{"formula": "one Ag atom on free-standing monolayer h-BN with a single N vacancy", "xc": "HSE06+rVV10 on r²SCAN+rVV10 geometries", "remark": "the same calculation in r2SCAN+rVV10 missed its lab check", "adsorption energy at the most stable site, relative to the isolated atom (positive = bound) [eV]": 2.02, "ETS (through-sheet penetration, free atom = 0) [eV]": 1.60, "energy relative to an adatom on the pristine sheet at its deepest site [eV]": -1.84, "energy change from an adatom on the pristine sheet to the transition state for crossing the sheet [eV]": 1.78}
{"formula": "one Ni atom on free-standing monolayer h-BN with a four-atom hole (one N and its three neighbours) whose 6 rim atoms are replaced by O", "xc": "RPBE on r²SCAN+rVV10 geometries", "remark": "the same calculation in r2SCAN+rVV10 missed its lab check", "adsorption energy at the most stable site, relative to the isolated atom (positive = bound) [eV]": -0.04, "ETS (through-sheet penetration, free atom = 0) [eV]": 0.66, "energy relative to an adatom on the pristine sheet at its deepest site [eV]": 0.47, "energy change from an adatom on the pristine sheet to the transition state for crossing the sheet [eV]": 1.09}
{"formula": "single Li atom on a free-standing 1H-MoS2 sheet one layer thick, with one S vacancy on its upper face, stretched 2% biaxially", "xc": "r²SCAN+rVV10", "remark": "this method missed its lab check", "adsorption energy at the most stable site, relative to the isolated atom (positive = bound) [eV]": 2.87, "ETS (through-sheet penetration, free atom = 0) [eV]": 1.31, "energy relative to bulk Li at its deepest site [eV]": -1.25, "E_f of the penetration transition state (μ_Li = bulk Li) [eV]": 2.93, "energy relative to an adatom on the pristine sheet at its deepest site [eV]": -0.64, "energy change from an adatom on the pristine sheet to the transition state for crossing the sheet [eV]": 3.54}
{"formula": "one Sr atom on free-standing pristine monolayer 1H-MoTe2", "xc": "rev-vdW-DF2 on r²SCAN+rVV10 geometries", "remark": "the same calculation in r2SCAN+rVV10 missed its lab check", "adsorption energy at the most stable site, relative to the isolated atom (positive = bound) [eV]": 0.93, "ETS (through-sheet penetration, free atom = 0) [eV]": 2.06}
{"formula": "Cu (copper)", "sg": "Fm-3m", "case": "Mg_Cu-C_i pair, 108-site cell, d_pair = 4.04 Å, 1 host neighbor in common, CN(C–Cu) = 6", "xc": "DFT (r2SCAN)", "remark": "not checked against measurements", "Eb (positive if bound) [eV]": 0.010}
{"formula": "one Mg atom on free-standing monolayer h-BN with a four-atom hole (one N and its three neighbours)", "xc": "rev-vdW-DF2 on r²SCAN+rVV10 geometries", "remark": "the same calculation in r2SCAN+rVV10 missed its lab check", "adsorption energy at the most stable site, relative to the isolated atom (positive = bound) [eV]": 5.21, "energy relative to an adatom on the pristine sheet at its deepest site [eV]": -5.06}
{"formula": "one Al atom on free-standing monolayer 1T-TiS2 with two S vacancies, one in each face and as close as they can be", "xc": "RPBE on r²SCAN+rVV10 geometries", "remark": "the same calculation in r2SCAN+rVV10 missed its lab check; the empty opening is metastable", "adsorption energy at the most stable site, relative to the isolated atom (positive = bound) [eV]": 2.62, "ETS (through-sheet penetration, free atom = 0) [eV]": -1.17, "energy relative to an adatom on the pristine sheet at its deepest site [eV]": 0.29, "energy change from an adatom on the pristine sheet to the transition state for crossing the sheet [eV]": 1.74}
{"formula": "single Nb atom on freestanding GaS monolayer with one S vacancy in the top S layer", "xc": "RPBE on r²SCAN+rVV10 geometries", "remark": "the same calculation in r2SCAN+rVV10 missed its lab check; the atom pulls one of the sheet's from its place", "adsorption energy at the most stable site, relative to the isolated atom (positive = bound) [eV]": 4.82, "ETS (through-sheet penetration, free atom = 0) [eV]": -1.99, "energy relative to an adatom on the pristine sheet at its deepest site [eV]": -3.74, "energy change from an adatom on the pristine sheet to the transition state for crossing the sheet [eV]": -0.92}
{"formula": "one Cu atom on free-standing monolayer 1H-WS2 with O in place of one S of the upper face", "xc": "rev-vdW-DF2 on r²SCAN+rVV10 geometries", "remark": "the same calculation in r2SCAN+rVV10 missed its lab check", "adsorption energy at the most stable site, relative to the isolated atom (positive = bound) [eV]": 1.08, "ETS (through-sheet penetration, free atom = 0) [eV]": 3.83, "energy relative to an adatom on the pristine sheet at its deepest site [eV]": 0.03, "energy change from an adatom on the pristine sheet to the transition state for crossing the sheet [eV]": 4.94}
{"formula": "individual C atom on a suspended single-layer h-BN membrane with an isolated nitrogen monovacancy", "case": "the relaxed defect's two sides differ, and one is called the upper", "xc": "rev-vdW-DF2 on r²SCAN+rVV10 geometries", "remark": "barely checked against measurements", "adsorption energy at the most favorable site (isolated-atom reference, positive if exothermic) [eV]": 10.91}
{"formula": "one Cr adatom on unsupported graphene with a divacancy whose 4 edge carbons are replaced in alternation by N and O", "xc": "HSE06+rVV10 on r²SCAN+rVV10 geometries", "remark": "the same calculation in r2SCAN+rVV10 missed its lab check", "adsorption energy at the most stable site, relative to the isolated atom (positive = bound) [eV]": 3.70, "energy relative to an adatom on the pristine sheet at its deepest site [eV]": -3.44}
{"formula": "single Ir atom on freestanding pristine monolayer InSe", "xc": "rev-vdW-DF2 on r²SCAN+rVV10 geometries", "remark": "the same calculation in r2SCAN+rVV10 missed its lab check", "adsorption energy at the most stable site, relative to the isolated atom (positive = bound) [eV]": 5.68, "ETS (through-sheet penetration, free atom = 0) [eV]": -3.87}